Q: What does r²SCAN give for NiAuSn6Bi2 (space group C2)?
A: The E_form is 0.04 eV atom⁻¹.

Q: What does LDA give for a (11-20) slab of Pb3SSeTe (space group P3m1) (8.6-Å-thick slab)?
A: The VBM depth below vacuum is 4.89 eV.

Task: estimate the HSE06@PBE result for MgZnCl4 (space group C2/m).
Answer: computed direct band gap 5.916 eV

Q: What does GGA-PBEsol give for Hf2ZrTiO8 (space group I-4)?
A: The average volume per atom is 10.7 Å³/atom.

Task: estimate the GGA-PBE result for a (11-20) slab of Sn2SiGe3 (space group P3m1) (H-capped slab of thickness 8.5 Å).
Answer: VBM depth below vacuum 4.56 eV

Task: estimate the GGA-PBEsol result for a lead-for-tin substitution in Fe3Sn (space group Fm-3m) (on 1 of 8 sublattice sites).
Answer: energy of substitution 1.46 eV

Task: estimate the LDA result for a neutral missing potassium atom in K2TaNbO6 (space group P4/mmm) (relative to the pure elements, supercell of 30 atoms).
Answer: ΔEf 4.90 eV

Task: estimate the PBE+U result for a (001) slab of columbite TiO2 (4.9-Å-thick slab).
Answer: surface formation energy 1.08 J m⁻²
Experimentally, TiO2 (rutile, P42/mnm) has a mean surface energy of 2.2 J/m² (surface enthalpy).

Q: What does HSEsol give for a (11-20) slab of In2Al3P3As2 (space group R3m) (8.1-Å-thick slab)?
A: The electron affinity χ is 3.98 eV.

Q: What does rev-vdW-DF2 give for a two-dimensional (2D) nanosheet of CrSeTe (space group P3m1) (number of layers: 3)?
A: The N(E) within ~0.2 eV of EF is 0.538 states/eV per atom, the spin polarization around the Fermi energy is 63.69 % and the largest on-site spin moment is 2.596 μB.

Q: What does r²SCAN give for a sheet of 1T-PtSe2 (space group P-3m1) (1 layer)?
A: The electron affinity χ is 4.41 eV.

Task: estimate the LDA result for a (001) slab of MoAlB MAB phase (6.2-Å-thick slab).
Answer: WF 4.65 eV

Task: estimate the GGA-PBEsol result for neutral antisite phosphorus on the indium sublattice (site 6 of 6) in In2PAs (space group Pm) (relative to the pure elements, supercell of 24 atoms).
Answer: ΔEf 1.86 eV

Task: estimate the GGA-PBE result for a (110) slab of bcc Fe (8.0-Å-thick slab).
Answer: spin polarization around the Fermi energy -4.05 % and largest on-site spin moment 2.577 μB

Task: estimate the GGA-PBEsol result for In2GaP2As (space group P3m1).
Answer: unit cell dimension a 4.098 Å, unit cell dimension c 10.10 Å, crystal density 4.930 g/cc, mean NN distance 2.490 Å and closest atom–atom distance 2.446 Å

Task: estimate the GGA-PBE result for a (110) slab of TiNbGe4 (space group F222) (6.6-Å-thick slab).
Answer: computed electronic band gap 0.00 eV